First-principles data

| formula | system | functional | remark | segregation energy from substitutional solution in bulk molybdenum (negative when the solute is bound) [eV] |
|---|---|---|---|---|
| chromium at the Σ19 (116)[1-10] symmetric tilt boundary of body-centered cubic Mo | solute swapped for a Mo atom 1.9 Å from the plane of the boundary, one per 0.61 nm² of boundary area | DFT (r2SCAN) | this method missed its lab check | -0.31 |